First-principles data

Q: What does r²SCAN give for Ba2ZrGeO6 (space group P4/mmm) (remark: doubtful)?
A: The hole eff. mass (directional harmonic avg.) is 1.279 m₀.

Q: What does GGA-PBEsol give for RuRhP (space group F-43m)?
A: The DOS near EF (about ±0.2 eV) is 0.961 states/eV per atom, the ⟨vF⟩ is 4.698 10⁵ m/s, the modulus of rigidity (Hill average) is 80.19 GPa, the modulus of elasticity (Hill average) is 218.3 GPa, the C11 is 500.6 GPa and the C12 is 143.4 GPa.

Q: What does rSCAN give for cubic InPtTi6 (space group Pm-3)?
A: The DOS near EF (about ±0.2 eV) is 1.064 states/eV per atom.

Task: estimate the r²SCAN result for rhombohedral Al2In3As3P2 (space group R3m) (remark: without LO-TO splitting).
Answer: highest Γ-point phonon frequency 427 1/cm

Task: estimate the r²SCAN result for monoclinic In2SrI4 (space group C2/m).
Answer: average volume per atom 44.4 Å³/atom

Q: What does GGA-PBEsol give for orthorhombic Al5N3PAs (space group Imm2)?
A: The wavenumber of the lowest-lying optical phonon at the Brillouin zone centre (negative if imaginary) is 71.88 1/cm.

Q: What does DFT-LDA give for rhombohedral TiHf2N2 (space group R-3m) (remark: doubtful: the average over energy may be far from the value at the Fermi level itself, and can even change the other way)?
A: The DOS near EF (about ±0.2 eV) is 0.529 states/eV per atom.

Q: What does r2SCAN+D3(BJ) give for tetragonal NbYO4 (uniaxially strained by +0.75% along [001])?
A: The wavenumber of the lowest-lying optical phonon at the Brillouin zone centre (negative if imaginary) is 107.4 1/cm, the direction-averaged optical dielectric constant is 4.428, the static refractive index n(0) averaged over directions is 2.104 and the refractive index difference ne − no is -0.061.